Simulation summary

Calculations on cubic ordered Na0.75Li0.25Br [Pm-3m] with GGA-PBEsol yield a heat of formation of -1.65 eV/atom.